Simulation summary

crystal & case & theory & charge on the Co atom from Hirshfeld population analysis (HPA) [e] & Hirshfeld fragment charge of C2H5 [e] & lowest Hirshfeld charge on any carbonyl ligand [e] & most positive Hirshfeld charge on a single CO ligand [e] \\
\hline
gaseous CoEt(CO)4 & name: tetracarbonyl(ethyl)cobalt & ωB97X-D3(BJ) & -0.04 & -0.07 & 0.02 & 0.05 \\